Relaxed structures from a DFT study of Cd on Zn's site at the threading edge (a-type) dislocation in ZnO (P63mc)

They can include metastable forms and reference structures, such as a clean host or a free molecule. Learned potentials proposed many of the starting structures, and made any amorphous part.

The defect in the dipole's cell (CdO340Zn339), relaxed in r2SCAN:
680
Lattice="27.3351 0 0 1.646 28.0585 -0.0001 0 0 10.4225" pbc="T T T"
Zn 19.849 17.048 0
Zn 17.769 22.946 0.003
Zn 21.237 22.894 0.005
Zn 24.751 22.867 0.016
Cd 21.358 20.191 0.059
O 9.144 9.245 1.938
O 6.203 9.25 1.936
O 4.582 11.984 1.944
O 10.76 11.987 1.945
O 7.674 12.121 1.95
O 24.374 14.223 1.949
O 22.821 17.004 1.942
O 25.779 17.306 1.943
O 24.093 20.121 1.924
O 18.608 20.192 1.938
O 19.625 0.186 1.982
O 23.009 0.202 1.983
O 16.238 0.274 1.984
O 26.432 0.314 1.98
O 2.552 0.496 1.982
O 12.816 0.453 1.984
O 5.99 0.649 1.987
O 9.389 0.634 1.988
O 17.948 2.932 1.978
O 21.318 2.895 1.978
O 24.701 2.939 1.977
O 0.786 3.064 1.978
O 14.559 3.051 1.98
O 4.241 3.269 1.984
O 11.13 3.254 1.985
O 7.688 3.454 2
O 19.658 5.643 1.973
O 22.99 5.639 1.972
O 16.323 5.723 1.973
O 26.341 5.713 1.971
O 2.398 5.872 1.972
O 12.955 5.878 1.973
O 5.857 6.172 1.987
O 9.512 6.164 1.987
O 21.328 8.44 1.965
O 18.148 8.501 1.965
O 24.515 8.483 1.964
O 27.659 8.629 1.96
O 15.017 8.654 1.962
O 3.368 8.857 1.952
O 11.979 8.866 1.953
O 19.78 11.311 1.961
O 22.881 11.293 1.96
O 25.957 11.432 1.956
O 16.717 11.475 1.959
O 1.635 11.676 1.952
O 13.705 11.7 1.954
O 21.329 14.125 1.953
O 18.301 14.287 1.955
O 15.303 14.538 1.954
O 27.37 14.496 1.95
O 3.024 14.761 1.951
O 12.311 14.775 1.953
O 6.102 14.919 1.955
O 9.236 14.922 1.956
O 19.865 17.091 1.955
O 16.895 17.372 1.95
O 1.445 17.557 1.952
O 13.882 17.582 1.956
O 4.525 17.712 1.959
O 10.802 17.721 1.96
O 7.664 17.765 1.961
O 27.073 20.337 1.953
O 15.575 20.373 1.959
O 2.859 20.472 1.96
O 6.049 20.545 1.964
O 12.447 20.491 1.964
O 9.259 20.552 1.966
O 21.236 22.798 1.974
O 24.736 22.849 1.995
O 17.774 22.935 1.986
O 14.349 23.14 1.976
O 28.212 23.073 1.974
O 4.279 23.218 1.973
O 7.639 23.279 1.974
O 10.986 23.253 1.975
O 22.958 25.519 1.989
O 19.574 25.557 1.99
O 26.381 25.623 1.983
O 16.149 25.724 1.983
O 2.506 25.809 1.979
O 12.724 25.909 1.982
O 5.936 25.953 1.98
O 9.331 25.987 1.982
O 21.406 20.126 2.227
Zn 19.625 2.067 2.597
Zn 23.02 2.083 2.598
Zn 16.226 2.158 2.598
Zn 26.439 2.197 2.596
Zn 12.8 2.341 2.597
Zn 2.557 2.381 2.597
Zn 6.002 2.544 2.599
Zn 9.368 2.531 2.599
Zn 17.973 4.806 2.598
Zn 21.323 4.768 2.598
Zn 24.681 4.813 2.598
Zn 0.734 4.938 2.595
Zn 14.606 4.926 2.596
Zn 4.18 5.143 2.599
Zn 11.182 5.131 2.599
Zn 7.685 5.361 2.603
Zn 19.72 7.508 2.602
Zn 22.934 7.504 2.602
Zn 16.535 7.58 2.601
Zn 26.132 7.57 2.6
Zn 1.928 7.694 2.596
Zn 13.42 7.703 2.597
Zn 4.945 7.885 2.595
Zn 10.407 7.883 2.595
Zn 21.325 10.295 2.604
Zn 24.465 10.338 2.602
Zn 18.195 10.356 2.603
Zn 15.129 10.51 2.597
Zn 27.55 10.483 2.597
Zn 3.226 10.708 2.587
Zn 12.122 10.718 2.588
Zn 6.164 11.079 2.604
Zn 9.181 11.075 2.604
Zn 22.885 13.137 2.6
Zn 19.762 13.155 2.602
Zn 16.712 13.328 2.594
Zn 25.966 13.281 2.592
Zn 1.628 13.532 2.587
Zn 13.717 13.557 2.589
Zn 4.614 13.825 2.597
Zn 10.726 13.829 2.598
Zn 7.67 13.957 2.606
Zn 21.317 15.953 2.596
Zn 18.276 16.133 2.586
Zn 24.407 16.062 2.583
Zn 15.308 16.395 2.59
Zn 27.373 16.35 2.587
Zn 3.037 16.612 2.595
Zn 12.295 16.626 2.596
Zn 6.11 16.767 2.602
Zn 9.219 16.77 2.602
Zn 22.789 18.81 2.591
Zn 19.938 18.912 2.61
Zn 17.026 19.225 2.59
Zn 25.657 19.155 2.588
Zn 1.339 19.413 2.59
Zn 13.974 19.438 2.593
Zn 4.472 19.57 2.596
Zn 7.655 19.624 2.599
Zn 10.837 19.577 2.598
Zn 22.971 21.733 2.566
Zn 19.487 21.899 2.564
Zn 26.519 22.142 2.565
Zn 16.016 22.201 2.576
Zn 2.608 22.325 2.582
Zn 12.643 22.348 2.588
Zn 5.971 22.41 2.591
Zn 9.306 22.417 2.593
Zn 21.261 24.664 2.61
Zn 24.692 24.72 2.589
Zn 17.822 24.809 2.591
Zn 28.154 24.943 2.591
Zn 14.393 25.014 2.594
Zn 4.254 25.092 2.593
Zn 11.009 25.125 2.597
Zn 7.64 25.151 2.597
Zn 19.557 27.446 2.598
Zn 22.967 27.406 2.598
Zn 26.391 27.507 2.596
Zn 16.132 27.611 2.596
Zn 2.511 27.691 2.595
Zn 5.95 27.837 2.597
Zn 12.708 27.795 2.597
Zn 9.332 27.869 2.6
Zn 7.672 8.39 2.781
O 21.316 15.931 4.549
O 24.425 16.038 4.54
O 18.247 16.097 4.546
O 22.821 18.766 4.546
O 19.624 2.079 4.586
O 23.017 2.098 4.585
O 16.228 2.17 4.587
O 26.438 2.222 4.584
O 2.557 2.404 4.587
O 12.8 2.358 4.588
O 5.998 2.547 4.594
O 9.372 2.532 4.594
O 17.975 4.817 4.579
O 21.323 4.781 4.579
O 24.678 4.829 4.578
O 14.609 4.938 4.58
O 0.732 4.957 4.578
O 11.179 5.145 4.588
O 4.184 5.161 4.587
O 7.685 5.321 4.605
O 19.721 7.512 4.57
O 22.932 7.51 4.569
O 16.539 7.58 4.567
O 26.128 7.574 4.565
O 1.924 7.696 4.559
O 13.426 7.7 4.561
O 4.931 7.884 4.551
O 10.42 7.879 4.552
O 7.671 8.062 4.612
O 18.191 10.35 4.566
O 21.325 10.292 4.567
O 24.468 10.333 4.565
O 15.121 10.498 4.563
O 27.557 10.474 4.561
O 3.234 10.707 4.554
O 12.113 10.714 4.556
O 6.187 11.026 4.551
O 9.159 11.02 4.553
O 19.755 13.144 4.562
O 22.89 13.127 4.561
O 16.693 13.307 4.559
O 25.98 13.267 4.556
O 1.641 13.524 4.556
O 13.702 13.546 4.559
O 4.631 13.802 4.557
O 10.708 13.805 4.558
O 7.67 13.931 4.56
O 27.375 16.344 4.555
O 15.298 16.384 4.56
O 3.045 16.598 4.561
O 12.284 16.611 4.563
O 6.113 16.754 4.565
O 9.214 16.757 4.566
O 19.866 18.841 4.562
O 17.019 19.22 4.56
O 25.645 19.161 4.554
O 1.337 19.403 4.564
O 13.97 19.427 4.567
O 4.472 19.562 4.569
O 7.654 19.619 4.572
O 10.835 19.57 4.571
O 23.079 21.841 4.612
O 19.436 21.936 4.599
O 16 22.206 4.583
O 26.551 22.156 4.578
O 2.617 22.332 4.578
O 5.973 22.416 4.579
O 9.305 22.422 4.58
O 12.638 22.352 4.58
O 21.262 24.617 4.615
O 17.816 24.83 4.591
O 24.705 24.758 4.591
O 14.391 25.03 4.587
O 28.16 24.968 4.585
O 4.255 25.11 4.583
O 11.008 25.139 4.585
O 7.64 25.166 4.584
O 19.561 27.445 4.594
O 22.963 27.409 4.593
O 26.393 27.535 4.588
O 16.131 27.63 4.589
O 2.513 27.718 4.586
O 12.709 27.809 4.589
O 5.949 27.854 4.588
O 9.331 27.882 4.59
Zn 19.625 0.199 5.206
Zn 23.007 0.216 5.202
Zn 16.24 0.286 5.202
Zn 26.434 0.34 5.201
Zn 2.554 0.521 5.201
Zn 12.814 0.473 5.201
Zn 9.389 0.645 5.202
Zn 5.989 0.661 5.202
Zn 17.948 2.946 5.201
Zn 21.317 2.91 5.202
Zn 24.701 2.956 5.199
Zn 0.788 3.087 5.196
Zn 14.558 3.066 5.197
Zn 4.245 3.292 5.194
Zn 11.126 3.275 5.195
Zn 7.688 3.437 5.198
Zn 19.657 5.649 5.197
Zn 22.991 5.646 5.197
Zn 16.318 5.726 5.19
Zn 26.347 5.719 5.189
Zn 2.417 5.88 5.173
Zn 12.938 5.881 5.175
Zn 5.904 6.212 5.151
Zn 9.466 6.199 5.153
Zn 21.327 8.435 5.203
Zn 18.147 8.493 5.202
Zn 24.514 8.476 5.201
Zn 15.02 8.641 5.198
Zn 27.657 8.618 5.197
Zn 3.356 8.854 5.193
Zn 11.992 8.859 5.194
Zn 6.217 9.206 5.207
Zn 9.13 9.199 5.208
Zn 19.775 11.297 5.209
Zn 22.885 11.281 5.208
Zn 25.965 11.419 5.202
Zn 16.707 11.457 5.202
Zn 1.639 11.668 5.194
Zn 13.701 11.69 5.195
Zn 4.595 11.963 5.196
Zn 10.746 11.965 5.197
Zn 7.674 12.103 5.207
Zn 21.328 14.099 5.212
Zn 24.391 14.203 5.203
Zn 18.279 14.257 5.204
Zn 15.289 14.527 5.193
Zn 27.38 14.489 5.191
Zn 3.036 14.748 5.197
Zn 12.296 14.76 5.199
Zn 6.106 14.91 5.205
Zn 9.231 14.913 5.206
Zn 22.843 16.943 5.204
Zn 19.831 17.006 5.208
Zn 25.779 17.309 5.186
Zn 16.887 17.363 5.191
Zn 1.45 17.549 5.201
Zn 13.873 17.572 5.203
Zn 4.526 17.708 5.207
Zn 10.796 17.715 5.208
Zn 7.662 17.763 5.209
Zn 24.069 20.133 5.202
Zn 18.598 20.194 5.205
Zn 27.069 20.342 5.198
Zn 15.569 20.373 5.201
Zn 2.854 20.476 5.205
Zn 12.446 20.493 5.207
Zn 6.046 20.551 5.208
Zn 9.258 20.557 5.209
Zn 21.267 22.704 5.215
Zn 24.761 22.881 5.206
Zn 17.766 22.954 5.207
Zn 28.215 23.094 5.203
Zn 4.277 23.236 5.203
Zn 14.349 23.155 5.205
Zn 7.638 23.293 5.205
Zn 10.987 23.266 5.205
Zn 19.578 25.549 5.201
Zn 22.962 25.516 5.203
Zn 26.388 25.649 5.204
Zn 16.146 25.744 5.204
Zn 2.508 25.835 5.202
Zn 12.723 25.926 5.203
Zn 5.936 25.972 5.203
Zn 9.33 26.003 5.204
Zn 21.369 19.689 5.365
O 9.144 9.245 7.149
O 6.203 9.251 7.148
O 22.822 16.993 7.147
O 19.625 0.185 7.195
O 23.01 0.202 7.192
O 16.238 0.273 7.193
O 26.434 0.316 7.192
O 2.553 0.497 7.193
O 12.816 0.454 7.195
O 9.389 0.635 7.199
O 5.99 0.65 7.199
O 17.948 2.932 7.189
O 21.318 2.895 7.189
O 24.702 2.94 7.188
O 0.787 3.065 7.189
O 14.559 3.05 7.19
O 4.241 3.269 7.195
O 11.13 3.255 7.196
O 7.688 3.454 7.211
O 19.658 5.643 7.184
O 22.99 5.639 7.184
O 16.323 5.722 7.184
O 26.341 5.713 7.182
O 2.399 5.872 7.183
O 12.955 5.878 7.184
O 5.857 6.172 7.198
O 9.512 6.164 7.198
O 21.328 8.44 7.177
O 18.148 8.501 7.176
O 24.515 8.483 7.175
O 27.659 8.629 7.171
O 15.017 8.653 7.173
O 3.368 8.858 7.163
O 11.979 8.866 7.164
O 19.779 11.31 7.172
O 22.881 11.293 7.171
O 25.957 11.432 7.168
O 16.716 11.472 7.17
O 1.635 11.676 7.163
O 13.705 11.7 7.165
O 4.582 11.984 7.155
O 10.759 11.987 7.156
O 7.673 12.121 7.161
O 21.329 14.124 7.165
O 24.375 14.225 7.161
O 18.297 14.282 7.166
O 15.301 14.536 7.164
O 27.369 14.496 7.16
O 3.023 14.761 7.162
O 12.31 14.775 7.164
O 6.102 14.919 7.167
O 9.235 14.922 7.167
O 19.855 17.062 7.155
O 25.774 17.305 7.151
O 16.894 17.366 7.16
O 1.444 17.558 7.165
O 13.881 17.582 7.168
O 4.524 17.712 7.17
O 10.801 17.72 7.171
O 7.663 17.765 7.173
O 21.38 20.008 7.214
O 24.093 20.146 7.153
O 18.588 20.204 7.162
O 27.077 20.342 7.159
O 15.564 20.376 7.165
O 2.86 20.472 7.17
O 6.049 20.545 7.175
O 12.443 20.492 7.173
O 9.257 20.552 7.176
O 21.256 22.755 7.219
O 17.77 22.942 7.199
O 24.755 22.866 7.198
O 14.348 23.141 7.189
O 28.217 23.076 7.187
O 4.28 23.219 7.185
O 7.639 23.279 7.186
O 10.985 23.253 7.187
O 22.966 25.518 7.196
O 19.572 25.552 7.195
O 26.386 25.628 7.196
O 16.148 25.726 7.196
O 2.509 25.811 7.19
O 12.723 25.91 7.193
O 5.937 25.954 7.191
O 9.331 25.988 7.193
Zn 23.027 21.783 7.737
Zn 19.625 2.067 7.809
Zn 23.019 2.083 7.807
Zn 16.227 2.157 7.807
Zn 26.439 2.199 7.807
Zn 12.8 2.342 7.808
Zn 2.557 2.382 7.808
Zn 6.002 2.545 7.81
Zn 9.368 2.531 7.81
Zn 17.973 4.806 7.809
Zn 21.323 4.768 7.81
Zn 24.681 4.814 7.808
Zn 0.735 4.939 7.806
Zn 14.606 4.926 7.807
Zn 4.18 5.143 7.81
Zn 11.182 5.131 7.81
Zn 7.685 5.361 7.814
Zn 19.72 7.508 7.814
Zn 22.933 7.504 7.813
Zn 16.535 7.579 7.812
Zn 26.132 7.57 7.811
Zn 1.928 7.695 7.808
Zn 13.42 7.702 7.809
Zn 4.945 7.885 7.806
Zn 10.406 7.883 7.807
Zn 21.326 10.295 7.815
Zn 24.465 10.337 7.813
Zn 18.195 10.355 7.814
Zn 15.128 10.508 7.809
Zn 27.55 10.483 7.808
Zn 3.226 10.708 7.798
Zn 12.121 10.717 7.799
Zn 6.164 11.079 7.815
Zn 9.18 11.075 7.816
Zn 22.886 13.137 7.811
Zn 19.762 13.155 7.812
Zn 16.709 13.324 7.806
Zn 25.966 13.281 7.804
Zn 1.627 13.532 7.798
Zn 13.716 13.556 7.799
Zn 4.613 13.825 7.809
Zn 10.725 13.829 7.809
Zn 7.669 13.957 7.817
Zn 21.317 15.952 7.818
Zn 18.269 16.125 7.813
Zn 24.406 16.062 7.807
Zn 15.306 16.393 7.799
Zn 27.369 16.351 7.795
Zn 3.036 16.612 7.807
Zn 12.294 16.625 7.808
Zn 6.109 16.767 7.813
Zn 9.218 16.77 7.814
Zn 22.809 18.807 7.801
Zn 19.894 18.888 7.808
Zn 17.009 19.222 7.79
Zn 25.66 19.157 7.781
Zn 1.34 19.415 7.801
Zn 13.968 19.439 7.804
Zn 4.472 19.57 7.806
Zn 7.654 19.624 7.809
Zn 10.834 19.577 7.808
Zn 19.472 21.907 7.755
Zn 26.527 22.143 7.778
Zn 16.015 22.198 7.785
Zn 2.611 22.325 7.793
Zn 12.642 22.348 7.799
Zn 5.972 22.409 7.802
Zn 9.306 22.417 7.804
Zn 21.263 24.654 7.77
Zn 24.7 24.733 7.804
Zn 17.82 24.815 7.802
Zn 28.158 24.946 7.802
Zn 14.392 25.015 7.804
Zn 4.255 25.093 7.804
Zn 11.008 25.126 7.808
Zn 7.641 25.151 7.808
Zn 19.558 27.441 7.803
Zn 22.967 27.404 7.805
Zn 26.393 27.512 7.807
Zn 16.131 27.613 7.806
Zn 2.513 27.693 7.806
Zn 5.95 27.837 7.808
Zn 12.708 27.796 7.808
Zn 9.331 27.869 7.812
Zn 7.672 8.39 7.992
O 19.828 18.846 9.739
O 22.844 18.776 9.729
O 25.7 19.138 9.747
O 19.625 2.087 9.797
O 23.02 2.106 9.795
O 16.225 2.179 9.796
O 26.439 2.221 9.795
O 2.557 2.403 9.798
O 12.799 2.358 9.8
O 5.998 2.547 9.805
O 9.371 2.532 9.806
O 17.975 4.82 9.79
O 21.323 4.784 9.79
O 24.68 4.832 9.789
O 14.608 4.941 9.791
O 0.732 4.957 9.789
O 11.179 5.145 9.799
O 4.184 5.161 9.798
O 7.685 5.321 9.816
O 19.721 7.513 9.781
O 22.932 7.511 9.781
O 16.539 7.581 9.778
O 26.128 7.575 9.776
O 1.923 7.696 9.77
O 13.426 7.701 9.772
O 4.932 7.883 9.762
O 10.42 7.879 9.764
O 7.671 8.062 9.823
O 21.325 10.293 9.779
O 24.468 10.334 9.776
O 18.191 10.35 9.778
O 15.122 10.499 9.774
O 27.557 10.475 9.772
O 3.235 10.706 9.765
O 12.113 10.714 9.767
O 6.187 11.025 9.763
O 9.159 11.02 9.764
O 19.757 13.144 9.773
O 22.888 13.128 9.771
O 16.697 13.31 9.771
O 25.977 13.269 9.768
O 1.643 13.52 9.767
O 13.701 13.545 9.77
O 4.631 13.801 9.768
O 10.708 13.805 9.769
O 7.67 13.931 9.771
O 21.315 15.938 9.77
O 24.412 16.044 9.763
O 18.261 16.104 9.772
O 27.382 16.335 9.764
O 15.294 16.378 9.769
O 3.047 16.596 9.773
O 12.282 16.61 9.775
O 6.113 16.753 9.776
O 9.213 16.756 9.777
O 16.968 19.206 9.761
O 1.353 19.402 9.775
O 13.954 19.427 9.778
O 4.477 19.562 9.78
O 7.654 19.618 9.782
O 10.829 19.57 9.782
O 23.045 21.831 9.807
O 19.467 21.914 9.809
O 26.541 22.149 9.794
O 16.005 22.202 9.794
O 2.616 22.332 9.79
O 5.973 22.417 9.79
O 9.305 22.423 9.791
O 12.638 22.353 9.792
O 21.258 24.716 9.785
O 24.698 24.745 9.809
O 17.821 24.822 9.806
O 14.392 25.029 9.798
O 28.157 24.966 9.796
O 4.254 25.11 9.795
O 11.008 25.139 9.797
O 7.64 25.166 9.796
O 22.969 27.431 9.801
O 19.553 27.47 9.8
O 26.393 27.532 9.8
O 16.131 27.629 9.801
O 2.512 27.716 9.797
O 12.709 27.809 9.801
O 5.948 27.854 9.799
O 9.331 27.883 9.801
Zn 19.625 0.208 10.415
Zn 23.014 0.227 10.416
Zn 16.232 0.299 10.415
Zn 26.433 0.339 10.412
Zn 2.553 0.52 10.412
Zn 12.814 0.473 10.413
Zn 9.389 0.645 10.414
Zn 5.989 0.661 10.413
Zn 17.947 2.95 10.412
Zn 21.319 2.913 10.413
Zn 24.704 2.96 10.411
Zn 0.788 3.086 10.407
Zn 14.554 3.071 10.409
Zn 4.245 3.292 10.406
Zn 11.125 3.275 10.406
Zn 7.688 3.437 10.409
Zn 19.657 5.65 10.408
Zn 22.992 5.647 10.408
Zn 16.317 5.727 10.402
Zn 26.348 5.721 10.4
Zn 2.417 5.879 10.384
Zn 12.936 5.883 10.386
Zn 5.904 6.212 10.363
Zn 9.466 6.199 10.364
Zn 21.327 8.435 10.415
Zn 18.148 8.494 10.413
Zn 24.515 8.477 10.413
Zn 15.02 8.642 10.41
Zn 27.657 8.619 10.409
Zn 3.357 8.853 10.405
Zn 11.991 8.86 10.405
Zn 6.217 9.206 10.418
Zn 9.13 9.198 10.419
Zn 19.776 11.298 10.42
Zn 22.884 11.282 10.42
Zn 25.964 11.42 10.413
Zn 16.708 11.459 10.414
Zn 1.64 11.666 10.406
Zn 13.701 11.689 10.407
Zn 4.595 11.962 10.407
Zn 10.746 11.965 10.408
Zn 7.674 12.103 10.418
Zn 21.328 14.105 10.421
Zn 24.386 14.207 10.413
Zn 18.285 14.262 10.415
Zn 15.289 14.523 10.406
Zn 27.382 14.483 10.404
Zn 3.037 14.747 10.408
Zn 12.297 14.76 10.41
Zn 6.107 14.91 10.417
Zn 9.231 14.912 10.418
Zn 22.827 16.984 10.413
Zn 25.786 17.292 10.4
Zn 16.883 17.352 10.404
Zn 1.451 17.547 10.409
Zn 13.872 17.57 10.413
Zn 4.527 17.707 10.418
Zn 10.796 17.715 10.419
Zn 7.662 17.763 10.42
Zn 24.135 20.071 10.41
Zn 18.536 20.152 10.41
Zn 27.091 20.342 10.415
Zn 15.543 20.377 10.419
Zn 2.864 20.478 10.418
Zn 12.435 20.495 10.421
Zn 6.048 20.552 10.42
Zn 9.255 20.558 10.421
Zn 28.212 23.092 10.414
Zn 4.277 23.236 10.415
Zn 14.35 23.155 10.415
Zn 7.638 23.294 10.416
Zn 10.987 23.267 10.416
Zn 22.977 25.549 10.421
Zn 19.559 25.591 10.421
Zn 26.385 25.645 10.416
Zn 16.147 25.742 10.415
Zn 2.507 25.834 10.414
Zn 12.724 25.926 10.415
Zn 5.935 25.972 10.414
Zn 9.33 26.003 10.416
